First-principles data

fluorinated (-111)-oriented slab of monoclinic HfO2 with 18.3 × 10¹⁴ fluorine atoms per cm², reaction Hf(NMe2)3* + F* + Ga(NMe2)3(g) → Hf(NMe2)4* + GaF(NMe2)2(g) at a top Hf atom (originally bonded to 6 F; already out on the surface, 6.3 Å from its lattice site), on a reconstructed surface, cell area 1.31 nm²; RPBE//r²SCAN+rVV10 (remark: not checked against measurements; includes a rearrangement of the surface; the surface has many rebuilt forms, and lower ones may exist; the surface is metastable, as it has a lower form); reaction energy of the ligand's uptake 2.05 eV
α-AlF3(01-12), six-coordinated site, reaction Al(OiPr)2* + F* + iPrOH(g) → Al(OiPr)3* + HF(g) at a top Al atom (originally bonded to 6 F), surface unit cell of 1.92 nm²; r²SCAN+rVV10 (remark: not checked against measurements; a state may be metastable); reaction energy of the ligand's uptake 1.22 eV
β-ZrF4(-111), reaction Zr(Me2amd)* + F* + H(Me2amd)(g) → Zr(Me2amd)2* + HF(g) (Me2amd = N,N'-dimethylacetamidinate) at a top Zr atom (originally bonded to 6 F), 1.80 nm² cell; ωB97M-V//r²SCAN+rVV10 (remark: not checked against measurements); reaction energy of the ligand's uptake 1.05 eV
GaF3(01-12) (5-fold-coordinated site), reaction Ga(tfac)* + F* + Htfac(g) → Ga(tfac)2* + HF(g) (tfac = trifluoroacetylacetonate) at a top Ga atom (originally bonded to 5 F), surface unit cell of 2.01 nm²; r²SCAN+rVV10 (remark: not checked against measurements; a state may be metastable); reaction energy of the ligand's uptake 0.52 eV
YF3(010) with an extra YF3 formula unit, reaction Y* + F* + CH4(g) → Y(CH3)* + HF(g) at the added Y atom (originally bonded to 6 F), surface unit cell of 1.66 nm²; ωB97M-V//r²SCAN+rVV10 (remark: not checked against measurements); reaction energy of the ligand's uptake 2.72 eV